DFT results

At the r2SCAN level, Mn2Fe [C2/c] shows a bulk elastic modulus of 86 GPa.
According to r2SCAN, Sm3AlC [Pm-3m, no. 221] has a bulk elastic modulus of 73 GPa.